compound  symmetry  case  method  remark  result
CuY5Te4  I4/m  Ag_Cu center, 1 in 4  HSE06  -  substitutional energy -0.05 eV
Ru2B3  P63/mmc  Ta_Ru center, 1 in 16  PBEsol  -  electronic density of states near the Fermi level (within about 0.4 eV) 0.236 states/eV per atom
Cd4HgZn3Se8  Cm  neutral Cd vacancy (site 4 of 4), 32-atom cell  LDA  -  calculated widest band gap in the vicinity of the Fermi level 0.430 eV; calculated highest occupied to lowest unoccupied eigenvalue gap 0.000 eV
ordered Ba0.5Sr0.5CdCr2O8  P-4m2  -  r2SCAN+rVV10  -  volume 14.6 Å³/atom
ordered Hf0.75Zr0.25O2  I-42m  Bi_Zr center, 1 in 5  vdW-DF-cx  -  net magnetic moment of the simulation cell (spin only) 1 μ_B; max. atomic spin moment m_s 0.171 μ_B
BaCa2Au2  Cmc21  (010) surface, 14.6 Å film  LDA  -  work function φ 2.90 eV
In3GdYb2  P-3m1  -  mBEEF  4f moments left out  net magnetic moment μ 1.23 Bohr magnetons per atom
ordered In0.8Al0.2P0.8Sb0.2  Cm  (11-20) slab, 4.2 Å film  r²SCAN  -  calculated smallest valence-to-conduction band gap at the same k-point 2.134 eV
MoBaF6  -  (11-20)-cut slab, about 11 Å thick (on the ordered crystal's own axes), with H for the outermost F  HISS  -  calculated band gap 2.28 eV
In2Pd4La  I4/mmm  -  OFR2  doubtful: it includes the strain energy of another functional's geometry  enthalpy of formation -0.71 eV/atom
RhW  P4/mmm  (1 1 0) slab, 5.8 Å film  MS-PBEl  -  work function φ 4.56 eV
wurtz-stannite HgCu2SiS4  -  Au_Si center, 1 in 4  r²SCAN  -  substitutional energy 3.33 eV
SnPb3SeTe3  Pmm2  Te_Se× center, 32-atom cell  r²SCAN  -  mean outward NN displacement Δr around the defect 0.083 Å; max. displacement of host atoms 0.177 Å
CrMo3C4  Imm2  (1 0 0) slab, 7.1 Å film  LDA  -  electronic density of states near the Fermi level (within about 0.2 eV) 0.533 states/eV per atom
Au2Pb  Fd-3m  Bi substituting for Pb, 25% Bi  r²SCAN  -  cell length a 8.048 Å; average distance from the dopant site to its 16 nearest neighbors 3.373 Å; volume change per atom 0.127 %
SnYb2Ge2  P4/mbm  Zn_Ge center, 1 in 12  HISS  doubtful  electronic density of states near the Fermi level (within about 0.4 eV) 0.312 states/eV per atom
Zn3Mg3S4Se2  Cm  Mg_Se× center (next to 1 Mg and 3 Zn), 36-atom cell, from the pure elements  LDA  doubtful: it includes the strain energy of another functional's geometry  energy of formation 4.13 eV
ZrMg2O4  C2/m  V_Zr× center, 42-atom cell  PBEsol  -  net magnetic moment of the simulation cell (spin only) 3.99 μ_B; max. atomic spin moment m_s 0.679 μ_B
SnHfMg4O8  F-43m  -  DD-r2SCANH  -  calculated widest band gap in the vicinity of the Fermi level 5.925 eV; calculated highest occupied to lowest unoccupied eigenvalue gap 5.925 eV
BaZn2Sb2  I4/mmm  Si substituting for Sb, 1 in 10  PBEsol  -  electronic density of states near the Fermi level (within about 0.4 eV) 0.225 states/eV per atom
Cu2AgPd3  P-3m1  (10-10) slab, 9.4 Å film  HSE06  doubtful  work function φ 4.74 eV
BiInMg2  Pmmn  (1 0 0) slab, 13.3 Å film  HSE06  doubtful: it includes the strain energy of another functional's geometry  surface formation energy 0.31 J/m²
MoNbTi  P3m1  -  r²SCAN  -  volume 16.7 Å³/atom
Al6P5Sb  P3m1  S_P center (site 5 of 5), 1 in 15  WC  -  calculated highest occupied to lowest unoccupied eigenvalue gap 0.000 eV